According to r2SCAN+rVV10, monoclinic NbLiKBr6 [C2/c] has a nearest neighbours (Nb–Br) of 2.57 Å, a nearest neighbours (Li–Br) of 2.65 Å and a nearest neighbours (K–Br) of 3.20 Å.
According to r2SCAN, tetragonal SnPt4Y2Si3 [P-4m2] has a bulk modulus of 149 GPa.
At the r2SCAN level, La2Pd3CuGe4 [P-4m2] shows a plasma frequency of 4.77 eV, a rms Fermi velocity of 6.13 ×10⁵ m/s, a resistivity times mean free path of 13.7 ×10⁻¹⁶ Ω m², a lowest plasma frequency of 3.51 eV, a highest plasma frequency of 5.29 eV and a resistivity times mean free path along best axis of 11.3 ×10⁻¹⁶ Ω m².
According to r2SCAN, Ba2Cu4USe6 [P21/c] has a nearest neighbours (Cu–Se) of 2.41 Å, a nearest neighbours (U–Se) of 2.85 Å and a nearest neighbours (Ba–Se) of 3.23 Å.
According to r2SCAN, tetragonal CuHfGe2 [P4/nmm] has a reflectance (450 nm) of 48 %, a reflectance (550 nm) of 56 %, a reflectance (633 nm) of 53 % and a reflectance (650 nm) of 53 %.
At the r2SCAN level, tetragonal AlZn2Y5 [I4/mcm] shows an electrons outside the atoms per formula unit of 0.11.
According to r2SCAN, tetragonal Rh9Fe2Mn [P4/mmm] has a resistivity times mean free path along worst axis of 10.9 ×10⁻¹⁶ Ω m² and a spin polarisation of current of 14 %.
At the r2SCAN level, tetragonal Zr2Y2O5S2 [I4/mmm] shows a nearest neighbours (Zr–O) of 1.96 Å, a nearest neighbours (Y–O) of 2.49 Å and a nearest neighbours (Y–S) of 2.85 Å.
At the r2SCAN level, hexagonal ZnAgMg [P-6m2] shows a states at the Fermi level of 0.26 per eV per atom.
According to r2SCAN+rVV10, monoclinic Bi6La5Ca [C2/m] has a shear modulus of 23.0 GPa, a Young's modulus of 59.8 GPa, a Poisson ratio of 0.30, a density of 7.63 g/cm³, a hydrostatic bulk modulus of 49.4 GPa and a universal anisotropy index of 2.5.
At the r2SCAN level, TiTa2Nb [F-43m] shows a permittivity at 633 nm (ε1) of -2.3 and a permittivity at 633 nm (ε2) of 11.
According to r2SCAN+rVV10, monoclinic NpAcK2S4 [P2/m] has a theoretical least direct gap of 1.08 eV and a theoretical band gap with spin-orbit coupling of 0.84 eV.
According to r2SCAN+rVV10, Zr2BrCl3 [P-6m2] has a volume of 22.3 Å³ per atom.
According to r2SCAN, tetragonal Hg2Na3 [P42/mnm] has a wavelength (dip in reflectance) of 400 nm and a reflectance (dip in reflectance) of 28 %.
At the r2SCAN+rVV10 level, Ca2NiGa [R3m] shows a daylight through a 10 nm film of 47 %, a width of hyperbolic range of 0.00 eV and a mean interband ε2 from 800 to 2500 nm of 18.
At the r2SCAN level, skutterudite CoAs3 shows a bulk modulus of 124 GPa. When it is measured, the bulk modulus is 101 GPa (skutterudite).